{"formula": "chalcopyrite AgAlS₂", "measured": "a = 5.707, c = 10.28 Å (chalcopyrite, 298 K), density = 3.94 g/cm³ (chalcopyrite)", "xc": "DFT-HSE06", "a [Å]": 5.741, "c-axis lattice parameter [Å]": 10.39, "ρ [g/cm³]": 3.860, "mean nearest-neighbour distance [Å]": 2.340, "average nearest-neighbor distance around Ag (CN = 4) [Å]": 2.578}